Simulation summary

[DFT-HSE06] interstitial O near the interface of amorphous HfO2 on amorphous In2O3, 1.4 Å into the amorphous In2O3 from interface 1, bonded to 2 In + 1 O at charge +2, bonded to 4 In at charge -2 (remark: one site in one model; the glass itself may hold the carrier; not converged with the cell's size; this method missed its lab check): transition level above valence band of amorphous In2O3 (0/-2) = 1.75 eV, transition level below conduction band of amorphous In2O3 (0/-2) = 0.29 eV, transition level above valence band of amorphous HfO2 (0/-2) = 2.02 eV, transition level below conduction band of amorphous HfO2 (0/-2) = 3.53 eV